First-principles data

compound & symmetry & system & functional & remark & result \\
\hline
Mg4ZnSn & P4/mmm & - & r²SCAN+SOC & - & average volume per atom 23.9 Å³/atom \\
rhombohedral KAsTe$_{2}$ & R3m & - & PET-OMAD-S (machine-learned potential) & - & B$_{0}$ 30 GPa \\
tetragonal TiZnBi & I4/mmm & +5.4% [110]/[001] shear strain & PET-OMat-S (machine-learned potential) & - & lowest ω$_{opt}$(Γ) (< 0 if imaginary) 54.93 1/cm \\
AlCu3 & P4/mmm & - & r²SCAN & - & in-plane ρλ product 7.054 10⁻¹⁶ Ω m²; product of resistivity and electron mean free path along the c direction 7.364 10⁻¹⁶ Ω m² \\
orthorhombic SrS$_{3}$ & Aea2 & - & vdW-DF3-opt2 & - & formation energy from the elements -1.23 eV per atom \\
orthorhombic Ag$_{2}$FeSiS$_{4}$ & Fmm2 & - & PBEsol & - & average volume per atom 19.7 Å³/atom \\
rhombohedral BeCu$_{4}$S$_{4}$Te & R3m & - & PET-OMAD-S (machine-learned potential) & - & average volume per atom 17.5 Å³/atom \\
orthorhombic NbMo$_{2}$Al & Ama2 & keeping the WMo$_{2}$Al lattice & PBEsol & - & resistivity ρ at 300 K 72.8 μΩ-cm \\
tetragonal TiGe$_{2}$ & I4/mmm & keeping the MoGe$_{2}$ lattice & PBEsol & without LO-TO splitting & maximum zone-center phonon frequency (no LO-TO splitting) 241 1/cm \\
tetragonal LiNaGa$_{2}$S$_{4}$ & I-4 & - & PBE0 & - & calculated E$_{gap}$ 4.72 eV \\
triclinic Ge$_{3}$Se$_{4}$O$_{2}$ & P1 & +2.4% biaxial strain in (010), no Poisson relaxation & PBEsol & - & lowest ω$_{opt}$(Γ) (< 0 if imaginary) 42.74 1/cm; direction-averaged optical dielectric constant 7.823; isotropically averaged refractive index n(λ → ∞) 2.797 \\
trigonal Cs$_{2}$Y$_{2}$S$_{3}$Te & P3m1 & under biaxial strain of -1.5% in the (0001) plane & DD-RSH-CAM & - & calculated direct gap E$_{g}$,dir 2.711 eV \\
NbNi3 & Pm-3m & - & MACE-MPA-0 (machine-learned potential) & without LO-TO splitting & maximum zone-center phonon frequency (no LO-TO splitting) 228 1/cm \\
orthorhombic CBrN & Pmmn & under 6 GPa pressure & r²SCAN+rVV10 & - & average volume per atom 16.3 Å³/atom \\
orthorhombic Ba$_{2}$La$_{2}$Cu$_{2}$S$_{4}$TeSe & Amm2 & - & vdW-DF2 & - & average volume per atom 30.4 Å³/atom \\
trigonal Mg$_{3}$Zn$_{3}$Se$_{4}$Te$_{2}$ & P3m1 & - & r²SCAN+rVV10 & - & average volume per atom 26.2 Å³/atom \\
VMnIn & I4mm & - & r²SCAN & - & D(E) averaged from about 0.2 eV below to about 0.2 eV above E$_{F}$ 0.967 states/eV per atom; mean Fermi velocity ⟨v$_{F}$⟩ 2.387 10⁵ m/s \\
cubic NiAuTe & F-43m & - & HSE06 & doubtful: it includes the strain energy of another functional's geometry & formation energy from the elements -0.02 eV per atom \\
cubic Sn$_{3}$As$_{4}$ & I-43d & - & r²SCAN & without LO-TO splitting & maximum zone-center phonon frequency (no LO-TO splitting) 227 1/cm \\
rhombohedral CsBrF$_{2}$ & R-3m & under biaxial strain of +0.75% in the (0001) plane & r²SCAN & - & ε$_{s}$ 6.8 \\
rhombohedral Ga$_{2}$Al$_{5}$As$_{5}$Sb$_{2}$ & R3m & - & optB88-vdW & doubtful: it includes the strain energy of another functional's geometry & formation energy from the elements -0.42 eV per atom \\
hexagonal Ta$_{4}$SiC$_{2}$Sb & P-6m2 & - & PBEsol & - & B$_{0}$ 217 GPa \\
CdAu2Zn & P4/mmm & - & HSE06 & - & D(E) averaged from about 0.2 eV below to about 0.2 eV above E$_{F}$ 0.218 states/eV per atom; mean Fermi velocity ⟨v$_{F}$⟩ 14.10 10⁵ m/s \\
rhombohedral TiN & R3m & - & GFN1-xTB (tight binding) & - & energy relative to the rock-salt phase 52.94 meV/atom \\
ZrTaV10 & C2/m & - & r²SCAN+SOC & - & formation energy from the elements 0.10 eV per atom \\
rhombohedral Ge$_{2}$BiSbSe$_{5}$ & R3m & - & rVV10 & - & elastic constant C$_{44}$ 7.89 GPa; Poisson's ratio (Voigt–Reuss–Hill average) 0.330 \\
Ca3N2 & P-3m1 & +2.4% biaxial strain in the (10-10) plane, other dimensions held & PBEsol & - & lowest ω$_{opt}$(Γ) (< 0 if imaginary) 102.4 1/cm \\
tetragonal La$_{2}$PdZnAs$_{2}$O$_{2}$ & P-4m2 & under biaxial strain of +2.4% in the (110) plane & MACE-MPA-0 (machine-learned potential) & - & lowest ω$_{opt}$(Γ) (< 0 if imaginary) 40.75 1/cm \\
tetragonal Na$_{4}$GaBr$_{5}$ & I4/m & - & PET-OMat-S (machine-learned potential) & - & lowest ω$_{opt}$(Γ) (< 0 if imaginary) 41.13 1/cm \\
tetragonal K$_{2}$Ba$_{2}$BiSb & P-4m2 & under biaxial strain of -0.75% in the (100) plane & r²SCAN & - & strain energy E$_{s}$ 0.581 meV/atom; mean in-plane normal stress in the tension-positive convention -0.261 GPa \\
tetragonal AgMg$_{2}$BO$_{4}$ & I-42m & - & PBEsol & - & formation energy from the elements -2.11 eV per atom \\
triclinic MgCu$_{4}$Te$_{2}$Se$_{3}$ & P1 & - & HSE06 & doubtful: it includes the strain energy of another functional's geometry & formation energy from the elements -0.25 eV per atom \\